Simulation summary

An added F atom (bonded to 1 Si at 1.57 Å; 5.7 Å into the amorphous SiO2 from the interface) at an O vacancy with added F (charge +1; 5.7 Å into the amorphous SiO2 from the interface) in a stack of amorphous SiO$_{2}$ on an amorphous InGaZnO$_{4}$ substrate was studied in PBEsol ΔSCF on HSE06 geometries (remark: atoms' shifts narrowly missed their lab check; one small model of the interface), where its F 1s core level to amorphous InGaZnO$_{4}$ VBM energy separation (calibrated to one measured peak) equals 684.93 eV.
Within HSE06 ΔSCF on r²SCAN+rVV10 geometries, a surface F atom (bonded to Hf; accepting an H bond from O; 0.7 Å below the adsorbate-free surface's top heavy atom; one of 2 alike) beside intact adsorbed HCOOH on amorphous HfO2 with 6.7 F per nm² (coverage 0.84 per nm²) (remark: its lab check passed, but had no case like this; one small patch, and a learned potential made the glass; the surface is metastable, as it has a lower form; at best metastable, as a reacted form is lower; a bond of the surface opens) is found to have a F 1s core ionization energy (relative to the vacuum level of the surface with no adsorbate, calibrated using one experimental peak) of 690.33 eV.
Within r²SCAN ΔSCF on r²SCAN+rVV10 geometries, a surface F atom (bonded to Al of the adsorbate; accepting an H bond from N; 1.5 Å above the adsorbate-free surface's top heavy atom) beside reacted AlEt3 (split into C4H10AlF (with F from the slab, on F) and C2H5 (on Si)) on β-Si$_{3}$N$_{4}$(0001) slab with 6.0 F and 6.0 NH per nm² on its surface (adsorbed at an areal density of 0.67/nm²) (remark: its lab check passed, but had no case like this; other products may be lower) is found to have a F 1s core ionization energy (relative to the vacuum level of the surface with no adsorbate, calibrated using one experimental peak) of 690.08 eV.
A surface F atom (bonded to Si of the adsorbate; 0.1 Å above the adsorbate-free surface's top heavy atom) beside reacted SiH2Cl2 (split into ClFH2Si (with F from the slab, with no bond to the surface) and Cl (on Zn)) on wurtzite ZnO(10$\bar{1}$0) bearing 11.9 F per nm² after fluorination (adsorbed at an areal density of 0.75/nm²) was studied in PBEsol ΔSCF on r²SCAN+rVV10 geometries (remark: its lab check passed, but had no case like this; the surface is metastable, as it has a lower form; other products may be lower), where its F 1s core ionization energy (relative to the vacuum level of the surface with no adsorbate, calibrated using one experimental peak) equals 692.76 eV.
Within HSE06 ΔSCF on r²SCAN+rVV10 geometries, an F atom (in a molecule with no bond to the surface; bonded to C; one of 3 alike) of intact adsorbed CF3COOH on α-cristobalite SiO$_{2}$ (101) with a trimethylsiloxy grafting density of 2.4 nm⁻² and a surface OH density of 2.4 nm⁻² (adsorbed at an areal density of 0.61/nm²) (remark: its lab check passed, but had no case like this; one of several forms of this termination; at best metastable, as a reacted form is lower) is found to have a F 1s core ionization energy (relative to the vacuum level of the surface with no adsorbate, calibrated using one experimental peak) of 693.50 eV.
An F atom (bonded to W; one of 6 alike) of intact adsorbed WF6 on MgO with a hydroxylated (111) face carrying bridging OH at an areal density of 13.1 nm⁻² (adsorbed at an areal density of 1.09/nm²) was studied in r²SCAN ΔSCF on r²SCAN+rVV10 geometries (remark: its lab check passed, but had no case like this; at best metastable, as a reacted form is lower; a bond of the surface opens; less sure, as electrons probably drifted into a level that the hole pulls down), where its F 1s core ionization energy (relative to the vacuum level of the surface with no adsorbate, calibrated using one experimental peak) equals 687.24 eV.
An F atom (bonded to H, and to Zr of the surface; donating an H bond to O) of intact adsorbed HF on pristine ($\bar{1}$11) facet of m-ZrO$_{2}$ (adsorbed at an areal density of 0.75/nm²) was studied in HSE06 ΔSCF on r²SCAN+rVV10 geometries (remark: its lab check passed, but had no case like this; at best metastable, as a reacted form is lower), where its F 1s core ionization energy (relative to the vacuum level of the surface with no adsorbate, calibrated using one experimental peak) equals 690.97 eV.
An F atom (in F4HMoO; bonded to Mo; accepting an H bond from O; one of 4 alike) of the adsorbed product of the step O-MoF5* + H2O → O-MoF4(OH)* + HF (earlier: MoF6 binds at O-H and loses F as HF) on amorphous InGaZnO4 with 6.9 OH per nm² (coverage 0.86 per nm²) was studied in r²SCAN ΔSCF on r²SCAN+rVV10 geometries (remark: its lab check passed, but had no case like this; one small patch, and a learned potential made the glass; the surface is metastable, as it has a lower form; the product may have lower forms), where its F 1s core ionization energy (relative to the vacuum level of the surface with no adsorbate, calibrated using one experimental peak) equals 689.47 eV.